[HSE06 on r2SCAN+rVV10 geometries] Hf0.5Zr0.5O2 doped with 12.5% V (cation-site basis) in the polar orthorhombic Pca2_1 phase, with 3.12% cation vacancies (cation-site basis) as charge compensation, unstressed, one Zr14Hf13V4O64 SQS, uniform polarization inversion, polar → tetragonal → reversed polar (remark: not checked against measurements; the tetragonal structure is distorted; the reversed state isn't stable): barrier toward the tetragonal phase = 10.4 meV per formula unit
[r2SCAN+rVV10] polar orthorhombic (Pca21) Hf0.5Zr0.5O2 with Al on 12.5% of the cation sites, Ge on 6.25% of the cation sites and compensating vacancies on 3.12% of the O sites, stress-free, one quasi-random Hf13Zr13Al4Ge2O62 cell, uniform polarization reversal through the tetragonal structure (remark: not checked against measurements; the polar phase is strongly distorted; the tetragonal structure is distorted; the reversed state isn't stable): barrier toward the tetragonal phase = 12.3 meV per formula unit
[r2SCAN+rVV10] polar orthorhombic (Pca21) HfO2 with Si on 9.38% of the cation sites, unstressed, one Hf29Si3O64 SQS, uniform polarization inversion, polar → tetragonal → reversed polar (remark: not checked against measurements; the polar phase is strongly distorted; the tetragonal structure is distorted; the reversed state isn't stable): barrier toward the tetragonal phase = 3.3 meV per formula unit
[r2SCAN+rVV10] polar orthorhombic (Pca21) ZrO2 with Si on 6.25% of the cation sites, unstressed, one Zr30Si2O64 SQS, uniform polarization inversion, polar → tetragonal → reversed polar (remark: not checked against measurements; the reversed state isn't stable): barrier toward the tetragonal phase = 6.7 meV per formula unit